Simulation summary

| crystal | space group | case | theory | result |
|---|---|---|---|---|
| WS2 | - | sheet, +1% biaxial strain in its plane | GFN1-xTB (tight binding) | E$_{strain}$ 2.533 meV per atom; mean in-plane stress (σ$_{xx}$ + σ$_{yy}$)/2 (negative in compression) 1.338 N/m |
| monoclinic YScInN$_{3}$ | Cm, no. 8 | applied [001]–[010] shear of +3% | PET-OMat-S (machine-learned potential) | E$_{strain}$ 3.981 meV per atom; shear stress component 3.209 GPa |
| α-sodium hydroxide | - | +3% (001) biaxial strain | GGA-PBEsol | E$_{strain}$ 3.323 meV per atom; average in-plane normal stress (+ tensile, − compressive) 1.763 GPa |
| tetragonal Ru$_{2}$IrNi$_{2}$Al$_{5}$ | P4mm, no. 99 | +2.25% biaxial strain parallel to (001), zero out-of-plane strain | MACE-MPA-0 (machine-learned potential) | E$_{strain}$ 16.93 meV per atom; average in-plane normal stress (+ tensile, − compressive) 8.681 GPa |
| CdZnTi2O6 | No. 146 | +1% biaxial strain in the (0001) plane | GGA-PBEsol | E$_{strain}$ 2.340 meV per atom; average in-plane normal stress (+ tensile, − compressive) 3.696 GPa |
| tetragonal In$_{2}$Ga$_{3}$Sb$_{5}$ | I$\bar{4}$m2, no. 119 | +1.6% (001) biaxial strain | PET-OMat-S+D3(BJ) (machine-learned potential) | E$_{strain}$ 2.779 meV per atom; average in-plane normal stress (+ tensile, − compressive) 0.872 GPa |
| monoclinic SiGe | Cm, no. 8 | -1% (010) biaxial strain | PET-MAD-S 1.6 (machine-learned potential) | E$_{strain}$ 2.010 meV per atom; average in-plane normal stress (+ tensile, − compressive) -1.598 GPa |
| SnBiSbTe$_{4}$ | - | two-dimensional (2D) nanosheet, under an in-plane biaxial strain of +1% | GGA-PBEsol | E$_{strain}$ 1.383 meV per atom; mean in-plane stress (σ$_{xx}$ + σ$_{yy}$)/2 (negative in compression) 0.955 N/m |
| rhombohedral NaCrSe$_{2}$ | R$\bar{3}$m, no. 166 | applied [0001]–[1$\bar{1}$00] shear of +4.5% | PET-OMat-S (machine-learned potential) | E$_{strain}$ 3.335 meV per atom; shear stress component 1.146 GPa |
| LuTaS2Se2 | - | sheet, +0.5% biaxial strain in its plane | SevenNet-0 (machine-learned potential) | E$_{strain}$ 0.378 meV per atom; mean in-plane stress (σ$_{xx}$ + σ$_{yy}$)/2 (negative in compression) 0.289 N/m |
| tetragonal Sr$_{2}$TiNbO$_{6}$ | P4/mmm, no. 123 | -1% (001) biaxial strain | PET-OMat-S (machine-learned potential) | E$_{strain}$ 2.966 meV per atom; average in-plane normal stress (+ tensile, − compressive) -3.749 GPa |
| tetragonal NbNi$_{9}$Al$_{2}$ | P4/mmm, no. 123 | +1.5% axial strain along [100] at fixed cross-section | PET-MAD-S 1.6 (machine-learned potential) | E$_{strain}$ 2.235 meV per atom; uniaxial stress (+ tensile, − compressive) 4.157 GPa |
| monoclinic antimony trisulfide | C2/m, no. 12 | -3% axial strain in the [100] direction | SevenNet-0+D3(BJ) (machine-learned potential) | E$_{strain}$ 3.044 meV per atom; uniaxial stress (+ tensile, − compressive) -1.429 GPa |
| orthorhombic WMo | Cmmm, no. 65 | -2% (001) biaxial strain | MACE-MPA-0 (machine-learned potential) | E$_{strain}$ 22.67 meV per atom; average in-plane normal stress (+ tensile, − compressive) -12.00 GPa |
| B1 cesium chloride | - | +0.5% axial strain in the [111] direction | GGA-PBEsol | E$_{strain}$ 0.023 meV per atom; uniaxial stress (+ tensile, − compressive) 0.052 GPa |
| LaSb2As3 | P-6m2 | +1.5% biaxial strain in the (10-10) plane | r2SCAN meta-GGA | E$_{strain}$ 4.016 meV per atom; average in-plane normal stress (+ tensile, − compressive) 1.683 GPa |